{"compound": "SrAc2S2H4", "space_group": "I4/mmm", "system": "(100) slab, 6.2-Å-thick slab", "method": "HSE06", "surface energy [J/m2]": 1.0}
{"compound": "KBaSb", "space_group": "P63/mmc", "system": "(11-20) slab, 11.9-Å-thick slab", "method": "r²SCAN", "surface energy [J/m2]": 0.4}